Simulation summary

cubic SiAs4Se8 (space group F-43m, no. 216), selenium-on-silicon antisite defect / r2SCAN+rVV10 with HSE06 band edges / transition level above valence band (0/-2) 0.66 eV / transition level below conduction band (0/-2) 0.37 eV